Calculated properties

CoMoP(210) slab (space group Pnma, no. 62); r²SCAN; E_vac − EF 4.61 eV
Ni4Y3P4(017) slab (space group Immm, no. 71); r²SCAN (remark: on (017), N next to Y, H to Ni and Y); r2SCAN NH3* dissociation barrier 0.87 eV; final-state energy for NH3 dissociation onto adjacent sites (r2SCAN) -1.18 eV; transition-state (TS) energy for NH3 splitting at the r2SCAN level -0.223 eV
Sc2V4O9 (space group P-3c1); r²SCAN; elongation of the crystal's equilibrium form 1; flatness of the Wulff polyhedron 1.01; percentage of total facet area from the dominant form in the equilibrium morphology 48 %; weighted surface energy γ̄ (Wulff shape) 1.38 J m⁻²; E_form (5 nm NP) -2.896 eV per atom; particle sphericity from the Wulff construction 0.94
ordered Hf0.5Zr0.5O2 (space group P21/c, no. 14); r2SCAN+rVV10; volume per atom 12.6 A^3/atom
wolframite nickel tungstate(010) slab; the study of adsorption in HSE06+D4 (starting from r2SCAN's structures); E_ads of OH (HSE06+D4) 1.98 eV
ZrSc4N5(010) slab (space group Immm, no. 71); r²SCAN; molecular NH3 adsorption energy (DFT, r2SCAN) -0.67 eV
Co2LaGe2 (space group I4/mmm, no. 139); r²SCAN; largest site-resolved magnetic moment 1.15 μB; Js 0.00 T; magnitude of the spin polarization at the Fermi level 0.00 %; energy change from FM to the most stable non-FM ordering -25 meV per magnetic atom
GaAgOS (space group P21/c, no. 14); r2SCAN, averaged at 300 K, over all directions; mean hole effective mass mh* 1.48 m0
Ni6SiS2 (space group I4mm, no. 107); r²SCAN; volume per atom 11.9 A^3/atom
YBiTe3 (space group R-3m); HSE; calculated bandgap 1.40 eV
Ba5Zn5In (space group P-6m2), (11-20) surface; r²SCAN; surface energy per unit area 0.56 J m⁻²
Cu3Pd4La2 (space group C2/m, no. 12); r²SCAN; volume per atom 17.7 A^3/atom